When V<sub>O</sub><sup>0</sup> (site 2 of 4) in LaScGe<sub>2</sub>O<sub>7</sub> (C2) (33-atom supercell, referenced to the pure elements) is calculated with MACE-MPA-0 (machine-learned potential), the formation energy E<sub>f</sub> is 3.80 eV.

When V<sub>Cu</sub><sup>0</sup> in Sc<sub>3</sub>Cu<sub>4</sub>Si<sub>4</sub> (C2/m) (33-atom supercell, referenced to the pure elements) is calculated with TM (remark: doubtful: it includes the strain energy of another functional's geometry), the formation energy E<sub>f</sub> is 1.64 eV.